Computed values

According to r2SCAN+rVV10, Ga2Se5 in I4/m, No. 87 (at T = 300 K) has a cubic anharmonicity of the forces at classical thermal amplitudes as a percentage of the harmonic term of 16, a 100 × τ_4ph⁻¹/τ_total⁻¹ for heat-carrying modes of 9 and a tunnelling contribution as a percentage of thermal conductivity of 3.

At the DFT (r2SCAN) level, Sr3BCNCl2 in Pnma (at 300 K) shows a κ-weighted median phonon group velocity for transport along the most conductive direction of 1.7 km s⁻¹ and a median lifetime of phonons carrying heat along the best-conducting direction of 3.8 ps.